## Sr<sub>3</sub>Si<sub>4</sub> (space group Immm), (112) surface plane
r2SCAN results
surface energy: 0.5 J/m²

## Y<sub>2</sub>HfO<sub>5</sub> (space group Cmcm), (110) surface plane
r2SCAN results
surface energy: 0.9 J/m²

## Sc<sub>2</sub>Fe<sub>3</sub>Ru (space group P6<sub>3</sub>/mmc), (0001) surface plane
r²SCAN+rVV10 results
surface energy: 2.6 J/m²

## BaRu<sub>2</sub>O<sub>6</sub> (space group P-31m), (10-11) surface plane
r2SCAN results
surface energy: 0.8 J/m²

## NaCl-type zinc(II) selenide, (311) surface plane
r2SCAN results
remark: perhaps lowered by a distortion
surface energy: 0.2 J/m²
lab value: ZnSe (F-43m): surface energy 0.6 J/m² ((110) face, fracture energy, fracture experiments)

## Cu<sub>2</sub>GaBSe<sub>4</sub> (space group I-4), (110) surface plane
r2SCAN results
surface energy: 0.4 J/m²

## KZnP (space group P6<sub>3</sub>/mmc), (11-24) surface plane
r2SCAN results
surface energy: 0.5 J/m²

## LiNdSn<sub>2</sub>O<sub>6</sub> (space group Pmc2<sub>1</sub>), (111) surface plane
r2SCAN results
remark: may be polar
surface energy: 1.4 J/m²

## CuIn5Se4S4 (space group F-43m), (100) surface
r2SCAN results
surface energy: 0.4 J/m²

## Sr2NbO4 (space group Cmce), (010) surface
r2SCAN results
surface energy: 0.8 J/m²

## ThPdGa<sub>5</sub> (space group P4/mmm), (100) surface plane
r2SCAN results
surface energy: 1.0 J/m²

## Na2Sr6Ni (space group Fm-3m), (110) surface, no spin
r2SCAN results
surface energy: 0.3 J/m²

## Nb<sub>4</sub>FeP (space group P4/mcc), (101) surface plane
r2SCAN results
surface energy: 2.3 J/m²

## SrAgBi (space group P6<sub>3</sub>/mmc), (10-13) surface plane
r²SCAN+rVV10 results
surface energy: 0.8 J/m²

## TlSb<sub>15</sub>Br<sub>48</sub> (space group Cm), (10-1) surface plane
r²SCAN+rVV10 results
surface energy: 0.2 J/m²

## Ca<sub>2</sub>CuAg (space group Amm2), (001) surface plane
r2SCAN results
surface energy: 0.5 J/m²